{"compound": "(101̄4)-oriented MnCl₂ surface", "system": "top Mn atom (originally bonded to 5 Cl) carrying 2 NMe2 (the surface has 2 Cl fewer), surface area of 1.58 nm² per cell", "method": "r2SCAN+rVV10", "Bader charge of the Mn atom [e]": 1.39, "total ligand charge by Bader partitioning [e]": -1.21, "Δz(Mn), outward positive [Å]": 0.31, "shortest bond length between the Mn atom and the surface [Å]": 2.51, "number of bonds still linking the Mn atom to the surface": 3}
{"compound": "GaAl7N8", "space_group": "Cm", "system": "interstitial Mn, an ordered alloy", "method": "r2SCAN", "manganese Bader net charge at a total defect charge of +4 [e]": 1.48, "manganese Bader net charge at a total defect charge of +3 [e]": 1.17, "manganese Bader net charge at a total defect charge of +1 [e]": 0.36, "manganese Bader net charge at a total defect charge of 0 [e]": 0.32, "manganese Bader net charge at a total defect charge of -2 [e]": 0.24}